DFT results

Compound & Symmetry & Case & Method & Remark & Result \\
\hline
monoclinic Bi1 La1 Se4 Tl2 & #10 & neutral Bi-on-Tl antisite defect (site 1 of 2), 32-atom cell & HSE06 & - & calculated maximum bandgap in the neighbourhood of the Fermi energy 0.601 eV; calculated electronic gap between occupied and empty levels 0.000 eV \\
rhombohedral Cu2 Mg4 Y1 & #166 & (10$\bar{1}$1)-oriented surface, 4.1 Å film & HSE06 & - & calculated energy band gap 0.0 eV \\
orthorhombic Ag1 Mg1 Pd1 Pt1 & #47 & neutral Pt-on-Ag antisite defect, 32-atom cell & HISS & - & D(E) averaged from about 0.4 eV below to about 0.4 eV above E$_F$ 0.306 states/eV per atom \\
tetragonal Ga2 Ti1 Zr2 & #127 & - & PBEsol+DMFT & - & largest long-lived d-shell local moment in the paramagnetic state 0.712 Bohr magnetons; largest instantaneous d-electron local moment 1.724 Bohr magnetons; mass enhancement m*/m 1.386 \\
orthorhombic Ga1 Y1 Zr2 & #63 & (110)-oriented surface, 12.5 Å film & r2SCAN & - & work function 3.1 eV \\
Sc3In2Ga2N7 & R3m & Si substituting for N (site 3 of 7), 14.3% Si & PBEsol & doubtful & total magnetization of the cell 0.116 Bohr magnetons; largest single-site spin moment (m$_{max}$) 0.019 Bohr magnetons \\
SrMg2AuGa & I4mm & (100) surface, 4.4 Å film & r2SCAN+SOC & - & surface energy 0.9 J m⁻² \\
Pt4SeS5Te2 & P1 & - & optB88-vdW & doubtful: it includes the strain energy of another functional's geometry & formation energy per atom -0.4 eV/atom \\
PtAu3In2 & C2/m & (100) surface, 19.0 Å film & LDA & - & D(E) averaged from about 0.2 eV below to about 0.2 eV above E$_F$ 0.312 states/eV per atom \\
rhombohedral Li1 Nb1 O2 & #160 & Ta-on-Nb substitution, 1 in 13 & r2SCAN & - & substitution energy 0.1 eV \\
Hg2Zn3S2Te3 & Imm2 & (010) surface, 4.2 Å film & MS0 & - & conduction band minimum below the vacuum level 3.5 eV \\
MgYAu2 & P63/mmc & (10-10) surface, 8.0 Å film & r2SCAN & - & work function 3.8 eV \\